DFT results

anatase TiO2, Zn incorporated on the Ti sublattice (Zn_Ti), lowest-energy configuration for each charge state | HSE (remark: an unsure charge correction; not checked against measurements) | change in charged-state formation energy at E_F = VBM, q = -2, hydrostatic ΔV/V = +1.5%: -101 meV | ΔE_form (+2% biaxial strain, (001) plane, q = -2, E_F at VBM): -311 meV | change in defect formation energy at +1% strain under uniaxial stress along [100], charge state -2, Fermi level at the VBM: -55 meV